Q: What does DFT (r2SCAN) give for an O atom (bonded to 2 In and 2 Zn; 3.03 Å from the defect) at an O vacancy with one H 3.6 Å away (charge -1; as H on metal; the missing O was bonded to 1 In and 3 Zn; the metals nearest to the vacant site are In at 2.0 Å, Zn at 2.1 Å, In at 2.4 Å, In at 2.6 Å and Zn at 3.1 Å) in a-In-Zn-O (cation ratio In:Zn = 1:1) (remark: such values missed their lab check; a learned potential made the glass; it may ionize in a larger cell; metals trap two of the electrons, and in HSE06 such forms are almost never as stable as charge +1)?
A: The quadrupole coupling C_Q of ¹⁷O is -2.43 MHz and the field-gradient asymmetry η is 0.61.

Q: What does PBEsol on HSE06 geometries give for interstitial platinum (Pt_i) in alpha-gallium mononitride (charge +1, spin 1/2, about C1 symmetry, nucleus: Pt with 3 N at 1.95 to 2.45 Å and 5 Ga at 2.23 to 2.67 Å, part of the defect and with the most spin)?
A: The net spin on the atom (in its Voronoi cell) is 0.297 electrons.

Task: estimate the optB88-vdW//rev-vdW-DF2 result for CHCCHCHCHO adsorbed on Pt(111) (remark: the same calculation in rev-vdW-DF2 missed its lab check on binding energies).
Answer: harmonic free energy of adsorption at 10 Pa (200 °C) -1.47 eV, harmonic free energy of adsorption at 10 Pa (300 °C) -1.14 eV and harmonic free energy of adsorption at 10 Pa (400 °C) -0.82 eV

Task: estimate the DFT (r2SCAN) result for vacancy-mediated copper diffusion in orthorhombic ZrSi2 (zirconium disilicide) (space group Cmcm) (on Zr's site, paired with a Zr vacancy, axes c < a < b) (remark: not checked against measurements).
Answer: solute-vacancy binding energy (positive if they attract) -0.08 eV